Au_Mg in rock-salt magnesium monoxide (defect density 1e20 cm-3, +1 charge state, 2 unpaired spins, electron-phonon scattering not included) was studied in r2SCAN + T-matrix and Boltzmann transport (remark: this method missed its lab check on dopants that give free carriers; leaves out scattering by the defect's spin or reorientation), where its κ_lat at 300 K with the defects modeled as pure mass disorder equals 41.5 W/(m K). Pb on Al's site in alpha-Al2O3 in R-3c (charge +1, no free-carrier scattering, averaged over directions) was studied in HSE06 (partly with r2SCAN force constants) + T-matrix and Boltzmann transport (remark: the same calculation in r2SCAN missed its lab check on dopants that give free carriers; the defect's scattering is probably a little low; may not be converged in the phonon mesh), where its kL (300 K, defect conc. 1e17 cm⁻³) equals 37.3 W/(m K), its phonon thermal conductivity at 300 K and a defect density of 1 × 10¹⁸ cm⁻³ equals 36.8 W/(m K), its 300 K lattice thermal conductivity at a defect density of 1E19 cm-3 equals 34.1 W/(m K), its κph (T = 300 K, N_def = 1 × 10²⁰ cm⁻³) equals 24.7 W/(m K) and its phonon heat conductivity for 1 × 10²¹ defects per cubic centimeter at 300 K equals 10.1 W/(m K).